| crystal | space group | functional | result |
|---|---|---|---|
| Na4LiIO6 | C2/m | DFT-r2SCAN | 5p orbital population per I atom (occupied states) 1.5; I 5p-band center vs. VBM (occupied states) -5.60 eV; 2p orbital population per O atom (occupied states) 5.1; O 2p-band center vs. VBM (occupied states) -1.88 eV |
| C14H15ClN2O2S | #2 | r2SCAN+rVV10 | 2p orbital population per C atom (occupied states) 2.7; C 2p-band center vs. VBM (occupied states) -5.20 eV; 1s orbital population per H atom (occupied states) 0.7; H 1s-band center vs. VBM (occupied states) -5.76 eV; 2p orbital population per O atom (occupied states) 4.5; O 2p-band center vs. VBM (occupied states) -4.21 eV |
| CoGeZr | #129 | DFT-r2SCAN | 4p orbital population per Ge atom (occupied states) 3.2; occupied Ge 4p band center relative to the Fermi level -3.26 eV |
| GaS3Sb | #14 | r2SCAN+rVV10 | 3p orbital population per S atom (occupied states) 4.6; S 3p-band center vs. VBM (occupied states) -2.39 eV |
| Mg23RhY6 | #225 | DFT-r2SCAN | 4d orbital population per Y atom (occupied states) 2.4; occupied Y 4d band center relative to the Fermi level -1.41 eV; 4d orbital population per Rh atom (occupied states) 8.4; occupied Rh 4d band center relative to the Fermi level -2.91 eV |
| HfO4V | #12 | r2SCAN+U | 5d orbital population per Hf atom (occupied states) 1.7; Hf 5d-band center vs. VBM (occupied states) -4.81 eV; 3d orbital population per V atom (occupied states) 2.9; V 3d-band center vs. VBM (occupied states) -3.65 eV; 2p orbital population per O atom (occupied states) 4.9; O 2p-band center vs. VBM (occupied states) -3.88 eV |
| EuCu5In | R-3m | DFT-r2SCAN | 5d orbital population per Eu atom (occupied states) 2.2; occupied Eu 5d band center relative to the Fermi level -3.20 eV; 4f orbital population per Eu atom (occupied states) 6.8; occupied Eu 4f band center relative to the Fermi level -0.42 eV; 3d orbital population per Cu atom (occupied states) 9.8; occupied Cu 3d band center relative to the Fermi level -3.08 eV |
| MgMn3TiO8 | Cm | r2SCAN+U | 3d orbital population per Mn atom (occupied states) 4.9; Mn 3d-band center vs. VBM (occupied states) -4.08 eV; 3d orbital population per Ti atom (occupied states) 1.9; Ti 3d-band center vs. VBM (occupied states) -4.22 eV; 2p orbital population per O atom (occupied states) 5.0; O 2p-band center vs. VBM (occupied states) -3.60 eV |
| Al4Fe7Ge6 | #229 | DFT-r2SCAN | 4p orbital population per Ge atom (occupied states) 2.9; occupied Ge 4p band center relative to the Fermi level -4.34 eV |
| Ga2In2Pd3 | #71 | DFT-r2SCAN | 4d orbital population per Pd atom (occupied states) 9.3; occupied Pd 4d band center relative to the Fermi level -3.61 eV; 5s orbital population per In atom (occupied states) 1.0; occupied In 5s band center relative to the Fermi level -6.46 eV; 5p orbital population per In atom (occupied states) 2.0; occupied In 5p band center relative to the Fermi level -3.77 eV |
| La2PdInO6 | P21/c | DFT-r2SCAN | 5d orbital population per La atom (occupied states) 1.1; La 5d-band center vs. VBM (occupied states) -3.64 eV; 4f orbital population per La atom (occupied states) 0.2; La 4f-band center vs. VBM (occupied states) -2.73 eV; 4d orbital population per Pd atom (occupied states) 8.2; Pd 4d-band center vs. VBM (occupied states) -3.39 eV |
| Al14Cu3S24 | #8 | DFT-r2SCAN | 3d orbital population per Cu atom (occupied states) 9.6; occupied Cu 3d band center relative to the Fermi level -1.88 eV; 3p orbital population per Al atom (occupied states) 1.7; 3p orbital population per S atom (occupied states) 4.7; occupied S 3p band center relative to the Fermi level -3.17 eV |
| In3NiRu2Sc3 | #189 | DFT-r2SCAN | 5s orbital population per In atom (occupied states) 1.2; occupied In 5s band center relative to the Fermi level -5.98 eV; 5p orbital population per In atom (occupied states) 2.3; occupied In 5p band center relative to the Fermi level -2.84 eV |
| C2H20CuLi2N6O22P6 | #2 | r2SCAN+U+rVV10 | 2p orbital population per O atom (occupied states) 5.0; O 2p-band center vs. VBM (occupied states) -3.66 eV; 2p orbital population per N atom (occupied states) 4.2; N 2p-band center vs. VBM (occupied states) -4.83 eV; 1s orbital population per H atom (occupied states) 0.4; H 1s-band center vs. VBM (occupied states) -7.10 eV |
| Sc2Mn2Sn2C | C2/m | DFT-r2SCAN | 5p orbital population per Sn atom (occupied states) 3.1; occupied Sn 5p band center relative to the Fermi level -2.91 eV; 2p orbital population per C atom (occupied states) 3.5; occupied C 2p band center relative to the Fermi level -3.49 eV |
| GaMn2N | #12 | DFT-r2SCAN | 2p orbital population per N atom (occupied states) 4.3; occupied N 2p band center relative to the Fermi level -5.86 eV |
| YSc3Ir4 | P4/mmm | DFT-r2SCAN | 4d orbital population per Y atom (occupied states) 2.3; occupied Y 4d band center relative to the Fermi level -3.17 eV; 3d orbital population per Sc atom (occupied states) 1.8; occupied Sc 3d band center relative to the Fermi level -2.91 eV; 5d orbital population per Ir atom (occupied states) 8.1; occupied Ir 5d band center relative to the Fermi level -2.94 eV |
| AlCuF6Fr | #74 | DFT-r2SCAN | 3d orbital population per Cu atom (occupied states) 9.1; Cu 3d-band center vs. VBM (occupied states) -2.08 eV; 3p orbital population per Al atom (occupied states) 0.5; Al 3p-band center vs. VBM (occupied states) -5.82 eV; 2p orbital population per F atom (occupied states) 5.7; F 2p-band center vs. VBM (occupied states) -4.34 eV |
| CrF5K2O | #63 | r2SCAN+U | 3p orbital population per K atom (occupied states) 6.0; K 3p-band center vs. VBM (occupied states) -10.41 eV; 3d orbital population per Cr atom (occupied states) 3.7; Cr 3d-band center vs. VBM (occupied states) -3.73 eV; 2p orbital population per O atom (occupied states) 4.4; O 2p-band center vs. VBM (occupied states) -2.85 eV |
| Ag2Cl2F2Hg | #12 | DFT-r2SCAN | 2p orbital population per F atom (occupied states) 5.7; F 2p-band center vs. VBM (occupied states) -3.72 eV |
| CsCu2I3 | #63 | r2SCAN+rVV10 | 5p orbital population per Cs atom (occupied states) 6.0; Cs 5p-band center vs. VBM (occupied states) -8.84 eV; 3d orbital population per Cu atom (occupied states) 9.9; Cu 3d-band center vs. VBM (occupied states) -1.66 eV; 5p orbital population per I atom (occupied states) 5.5; I 5p-band center vs. VBM (occupied states) -3.14 eV |
| Cu2Pd3Pt | #65 | DFT-r2SCAN | 4d orbital population per Pd atom (occupied states) 9.3; occupied Pd 4d band center relative to the Fermi level -2.73 eV; 5d orbital population per Pt atom (occupied states) 9.1; occupied Pt 5d band center relative to the Fermi level -2.95 eV; 3d orbital population per Cu atom (occupied states) 9.8; occupied Cu 3d band center relative to the Fermi level -2.16 eV |
| AlHf2Pd4Zn | #164 | DFT-r2SCAN | 5d orbital population per Hf atom (occupied states) 2.8; occupied Hf 5d band center relative to the Fermi level -2.69 eV; 4d orbital population per Pd atom (occupied states) 9.3; occupied Pd 4d band center relative to the Fermi level -3.87 eV; 3d orbital population per Zn atom (occupied states) 10; occupied Zn 3d band center relative to the Fermi level -7.41 eV |
| BaO10 | #124 | r2SCAN+rVV10 | 5p orbital population per Ba atom (occupied states) 6.0; Ba 5p-band center vs. VBM (occupied states) -12.70 eV; 2p orbital population per O atom (occupied states) 3.9; O 2p-band center vs. VBM (occupied states) -5.59 eV |
| Hg2Cr2O8·H2O | C2/c | r2SCAN+rVV10 | 5d orbital population per Hg atom (occupied states) 9.8; Hg 5d-band center vs. VBM (occupied states) -4.64 eV; 3d orbital population per Cr atom (occupied states) 3.9; Cr 3d-band center vs. VBM (occupied states) -3.72 eV; 2p orbital population per O atom (occupied states) 4.8; O 2p-band center vs. VBM (occupied states) -2.53 eV |
| Cl3Gd4NS3 | #186 | DFT-r2SCAN | 5d orbital population per Gd atom (occupied states) 1.6; Gd 5d-band center vs. VBM (occupied states) -2.97 eV; 4f orbital population per Gd atom (occupied states) 7.1; Gd 4f-band center vs. VBM (occupied states) -3.85 eV; 2p orbital population per N atom (occupied states) 4.0; N 2p-band center vs. VBM (occupied states) -1.21 eV |
| InIrTi | #12 | DFT-r2SCAN | 5p orbital population per In atom (occupied states) 2.1; occupied In 5p band center relative to the Fermi level -3.16 eV |
| Ba7BiTe5 | #63 | r2SCAN+rVV10 | 5s orbital population per Te atom (occupied states) 1.9; occupied Te 5s band center relative to the Fermi level -11.40 eV; 5p orbital population per Te atom (occupied states) 5.4; occupied Te 5p band center relative to the Fermi level -3.11 eV |
| NiPd14Ag | Amm2 | DFT-r2SCAN | 3d orbital population per Ni atom (occupied states) 8.6; occupied Ni 3d band center relative to the Fermi level -2.41 eV; 4d orbital population per Pd atom (occupied states) 9.3; occupied Pd 4d band center relative to the Fermi level -2.54 eV; 4d orbital population per Ag atom (occupied states) 9.8; occupied Ag 4d band center relative to the Fermi level -4.38 eV |
| Ag2CrO2 | #164 | r2SCAN+U | 4d orbital population per Ag atom (occupied states) 9.8; occupied Ag 4d band center relative to the Fermi level -4.01 eV; 3d orbital population per Cr atom (occupied states) 4.1; occupied Cr 3d band center relative to the Fermi level -2.50 eV; 2p orbital population per O atom (occupied states) 5.0; occupied O 2p band center relative to the Fermi level -3.91 eV |
| Y2RhP | Amm2 | DFT-r2SCAN | 4d orbital population per Y atom (occupied states) 2.0; occupied Y 4d band center relative to the Fermi level -2.32 eV; 4d orbital population per Rh atom (occupied states) 8.4; occupied Rh 4d band center relative to the Fermi level -2.14 eV; 3p orbital population per P atom (occupied states) 3.9; occupied P 3p band center relative to the Fermi level -3.21 eV |
| BaO14P4Ti2 | #15 | r2SCAN+U | 5p orbital population per Ba atom (occupied states) 6.0; Ba 5p-band center vs. VBM (occupied states) -13.01 eV; 3d orbital population per Ti atom (occupied states) 2.0; Ti 3d-band center vs. VBM (occupied states) -3.31 eV; 3p orbital population per P atom (occupied states) 0.9; P 3p-band center vs. VBM (occupied states) -7.40 eV |